formula; symmetry; system; observed; functional; remark; result
CsSb2S4; P-1, No. 2; -; -; DFT-r2SCAN; -; "density 3.99 g/cm³; energy above competing phases -4 meV/atom; cohesive energy 3.13 eV/atom"
SnGe2O6; C2/c; interstitial Cl; -; the study of a defect (r2SCAN, against HSE06's band edges); -; "defect's formation energy in mid-gap, under the growth that favours it 3.20 eV; interstitial's formation energy in mid-gap, from its element 2.00 eV"
IrGe4; P3121; interstitial C; -; DFT-r2SCAN; -; "binding energy of one added C atom -2.16 eV; volume that one added C atom takes up 9.0 Å³; change of the cell's net moment with one C atom added 0.00 μB"
FeGaAl; Pmmm; -; -; DFT-r2SCAN; -; volume 15.4 Å³ per atom
RbSm2CuSe4; Cmcm; (131) surface; -; DFT-r2SCAN; -; surface energy 0.50 J/m²
Sm3GaO6(110) surface; Cmc2_1, No. 36; -; -; band alignment in G0W0 (on r2SCAN's bands); 4f levels left out; "ionisation energy by G0W0 at the most stable face 6.60 eV; electron affinity by G0W0 at the most stable face 0.74 eV"
2H-YCuO2; -; -; -; DFT-r2SCAN; -; formation energy -2.59 eV per atom
Sc2PtSi(110) surface; Amm2, No. 38; -; -; r2SCAN+rVV10; -; work function 4.09 eV
OsSbTe; P21/c; elements: metals; -; DFT-r2SCAN; -; energy of the cheapest swap of two unlike atoms 0.08 eV
Zr3O; R32; -; -; r2SCAN+rVV10; -; formation energy -1.55 eV per atom
CaWN3; C2/m, No. 12; -; -; DFT-r2SCAN; -; "density 6.10 g/cm³; energy above competing phases 105 meV/atom; cohesive energy 5.68 eV/atom"
ferroelectric LN; -; -; formation enthalpy = -1338 kJ/mol; DFT-HSE06; -; formation energy -2.66 eV per atom
Nb2Co; I4/mcm, No. 140; -; -; DFT-r2SCAN; -; "density 8.80 g/cm³; energy above competing phases -9 meV/atom; cohesive energy 5.96 eV/atom; states at Fermi level 0.83 per eV per atom"
Hf5BN4; I4/m, No. 87; As as a dilute alloying solute; -; DFT-r2SCAN; -; "heat of solution of As on N's site 1.16 eV; heat of solution of As on N's site at saturation 3.19 eV; change of volume by one atom of As on N's site 15.5 Å³"
Mn5B3; I4/mcm; (103) surface; -; DFT-r2SCAN; -; surface energy 2.50 J/m²
MnRh6In5; Cmmm, No. 65; -; -; DFT-r2SCAN; -; "root-mean-square Fermi velocity 5.65 10⁵ m/s; plasma frequency along a 4.15 eV; plasma frequency along b 2.28 eV; plasma frequency along c 2.79 eV"